Simulation summary

| compound | space group | system | theory | upper cut-off frequency enclosing 50% of the integrated spectral thermal conductivity κ(ω) [cm⁻¹] | upper cut-off frequency enclosing 90% of the integrated spectral thermal conductivity κ(ω) [cm⁻¹] |
|---|---|---|---|---|---|
| monoclinic Cu$_{2}$ZnSiTe$_{2}$S$_{2}$ | C2, No. 5 | 300 K | r2SCAN | 36 | 56 |
| rhombohedral KYS$_{2}$ | R$\bar{3}$m, No. 166 | 300 K | r2SCAN+rVV10 | 79 | 153 |
| monoclinic KLiSi$_{2}$O$_{5}$ | P2$_{1}$, No. 4 | 300 K | r2SCAN | 113 | 444 |
| orthorhombic RaAl$_{4}$S$_{7}$ | Pmn2$_{1}$, No. 31 | 600 K | r2SCAN | 83 | 347 |
| cubic V$_{3}$Rh | Pm$\bar{3}$n, No. 223 | 600 K | r2SCAN | 137 | 248 |
| rhombohedral Pa$_{6}$NpN$_{12}$ | R$\bar{3}$, No. 148 | 300 K | r2SCAN | 58 | 135 |
| orthorhombic Ho$_{2}$Si$_{2}$O$_{7}$ | Pnma, No. 62 | 300 K | r2SCAN | 51 | 119 |
| rhombohedral K$_{4}$CdCl$_{6}$ | R$\bar{3}$c, No. 167 | 300 K | r2SCAN+rVV10 | 35 | 113 |
| NaCl-type CeN | - | 600 K | r2SCAN | 83 | 176 |
| gamma-MnP$_{4}$ | - | 300 K | r2SCAN | 122 | 229 |
| Ca4GeSi | R-3m | at 300 K | r2SCAN | 72 | 163 |
| orthorhombic AgNiF$_{3}$ | Pnma, No. 62 | 300 K | r2SCAN+U | 50 | 336 |
| AlTe | C2/m | at 600 K | r2SCAN+rVV10 | 40 | 84 |
| SrLaFeSnO6 | Pc | at 600 K | r2SCAN+U | 53 | 225 |
| rhombohedral CaGe(BO$_{3}$)$_{2}$ | R$\bar{3}$, No. 148 | 300 K | r2SCAN | 97 | 217 |
| AgCrSnSe2S2 | Imm2 | at 300 K | r2SCAN | 31 | 93 |
| CoBO3 | R-3c | at 600 K | r2SCAN+U | 146 | 328 |
| BaSrSi4 | Pnma | at 300 K | r2SCAN | 34 | 79 |
| orthorhombic V$_{2}$O$_{3}$F | Cmcm, No. 63 | 600 K | r2SCAN+U | 107 | 311 |
| orthorhombic HfGeS$_{4}$ | Cmc2$_{1}$, No. 36 | 600 K | r2SCAN+rVV10 | 57 | 130 |
| orthorhombic RbBe$_{2}$PH$_{2}$ | Cmcm, No. 63 | 300 K | r2SCAN | 148 | 499 |
| orthorhombic VAu$_{2}$ | Immm, No. 71 | 300 K | r2SCAN | 49 | 86 |
| orthorhombic Na$_{2}$PtS$_{2}$ | Cmc2$_{1}$, No. 36 | 300 K | r2SCAN | 62 | 124 |
| aluminogermanate sodalite Na$_{4}$Al$_{3}$Ge$_{3}$O$_{12}$Cl | - | 300 K | r2SCAN | 38 | 90 |